compound, symmetry, case, functional, result
intermetallic Ti2Ta3V3, No. 71, at p = 10 GPa, r2SCAN, distance from V to its farthest first-shell neighbor 3.123 Å; ΔV/V -5.183 %
V3Co7, C2/m, -1% biaxial strain in the (100) plane, r2SCAN, distance from V to its farthest first-shell neighbor 2.702 Å; strain perpendicular to the (100) plane 0.788 %
hafnium vanadium oxide (HfVO4), No. 12, +2.4% isotropic strain within the (001) plane, HSE06, distance from V to its farthest first-shell neighbor 1.661 Å; strain perpendicular to the (001) plane -1.323 %
orthorhombic CV2, -, -1% uniaxial strain parallel to [100], r2SCAN, distance from V to its farthest first-shell neighbor 2.037 Å; mean transverse strain ε_trans 0.263 %